Compound & Symmetry & Case & Theory & Remark & Net spin moment of the cell [μB] & Largest spin moment on one atom [μB] \\
\hline
Zn$_4$MgS$_4$Se & Cm & neutral vacancy on the zinc sublattice (V$_\text{Zn}$) (site 4 of 4), cell size N$_{atoms}$ = 30 & LDA & doubtful: the moment doesn't fit the electron count, so bands are partly filled on this k-mesh & 0.912 & 0.224 \\
CrCsS$_2$ & R$\bar{3}$m & antimony replacing sulfur (Sb$_\text{S}$), 1-in-14 replacement & vdW-DF-cx & doubtful: the moment doesn't fit the electron count, so bands are partly filled on this k-mesh & 20.14 & 3.164 \\
Sc$_3$Y$_2$N$_5$ & R$\bar{3}$m & neutral vacancy on the scandium sublattice (V$_\text{Sc}$) (site 1 of 2), cell size N$_{atoms}$ = 30 & LDA & doubtful: the moment doesn't fit the electron count, so bands are partly filled on this k-mesh & 1.856 & 0.215 \\
GeSi2N4 & Pm & C substituting for N (site 4 of 8), 6.25% C & PBEsol & - & 1 & 0.373 \\
orthorhombic TiBaO$_3$ & - & neutral vacancy on the oxygen sublattice (V$_\text{O}$) (site 1 of 2), biaxially strained by -2.4% in the (001) plane, cell of 30 atoms & PBE & doubtful: the moment doesn't fit the electron count, so bands are partly filled on this k-mesh & 1.251 & 0.264 \\
ZrS$_2$ & - & neutral vacancy on the sulfur sublattice (V$_\text{S}$) in a sheet, in-plane strain ε$_{xx}$ = ε$_{yy}$ = -0.75%, 36 atoms per cell & r²SCAN & doubtful & 0.500 & 0.034 \\
In$_2$GaAlN$_4$ & P2$_1$ & iron at the gallium position (Fe$_{\mathrm{Ga}}$), 1-in-4 replacement & PBE & - & 5 & 3.773 \\
W$_4$SSe$_7$ & P3m1 & iron replacing tungsten (Fe$_\text{W}$) (site 1 of 4), 1-in-12 replacement & PBE+D3(BJ) & doubtful & 2 & 1.376 \\
SnTiSrBaO$_6$ & F$\bar{4}$3m & lanthanum replacing barium (La$_\text{Ba}$), 1-in-4 replacement & LDA & - & 0.995 & 0.158 \\
NiMgO$_2$ & R$\bar{3}$m & neutral vacancy on the oxygen sublattice (V$_\text{O}$), cell size N$_{atoms}$ = 28 & PBE & - & 12 & 1.542 \\
Ga$_2$InScO$_6$ & R3 & neutral vacancy on the gallium sublattice (V$_\text{Ga}$) (site 1 of 2), cell size N$_{atoms}$ = 40 & r²SCAN & - & 3 & 0.519 \\
InGaAlAs3 & P3m1 & neutral As-on-Ga antisite, 24-atom cell & HSE06 & - & 0.000 & 0.000 \\
Ga$_3$InSe$_4$ & P3m1 & zinc replacing gallium (Zn$_\text{Ga}$) (site 3 of 3), 1-in-12 replacement & PBE+D3 & doubtful: a missing or small moment may come from starting with too little spin, or none & 0.000 & 0.000 \\
In$_3$As$_2$Sb & P3m1 & neutral vacancy on the antimony sublattice (V$_\text{Sb}$), cell size N$_{atoms}$ = 24 & HSE06 & doubtful: the moment doesn't fit the electron count, so bands are partly filled on this k-mesh & 0.523 & 0.054 \\
perovskite MgKF$_3$ & Pm$\bar{3}$m & neutral vacancy on the magnesium sublattice (V$_\text{Mg}$), cell size N$_{atoms}$ = 40 & r²SCAN & - & 2 & 0.224 \\
Si$_3$GeO$_8$ & C2 & neutral vacancy on the silicon sublattice (V$_\text{Si}$) (site 2 of 2), cell size N$_{atoms}$ = 48 & r²SCAN & - & 4 & 0.745 \\